Simulation summary

reaction Ru(Me-amd)2(CO)2* + O* → Ru(Me-amd)(CO)2* + CH3NC(CH3)(O)NCH3* on Ru(10-15) precovered with 5.9 O per nm², 1.69 nm² cell, Me-amd: N,N'-dimethylacetamidinate | rev-vdW-DF2 (remark: this method missed its lab check on clean surfaces' barriers; the layer rearranges into a higher form than its reference, and a lower one may exist; the search may have missed a lower arrangement of the layer; the path's real top is probably higher; only an estimate, as no saddle converged) | activation barrier from the separately adsorbed reactants: 1.29 eV
reaction Rh(EtCp)(chd)* + H* → Rh(chd)* + EtCpH* on Rh(111) precovered with 10.2 H per nm², 1.57 nm² cell, EtCpH: 1-ethylcyclopentadiene, chd: 1,3-cyclohexadiene | rev-vdW-DF2 (remark: this method missed its lab check on clean surfaces' barriers; the path may rise further; only an estimate, as no saddle converged) | activation barrier from the separately adsorbed reactants: 0.97 eV